Computed values

- TaW3 (P4/nmm): DFT-HSE06 enthalpy of formation -0.10 eV per atom
- CoAg5 (P4/mmm): DFT-r2SCAN enthalpy of formation 0.17 eV per atom